Computed values

## SiMe2(NMe2)2 adsorbed on bare TiN(111), ending in Ti, molecular adsorption, coverage 1.08 nm⁻²
rev-vdW-DF2 results
remark: at best metastable, as a reacted form is lower in r2SCAN+rVV10
shortest bond from adsorbate N to surface Ti: 2.37 Å